Simulation summary

crystal & symmetry & theory & relative mass loss Δm/m_0 for the first O2 release step [%] \\
\hline
O11Si4V2 & P-1, triclinic & r2SCAN+U & 4.1 \\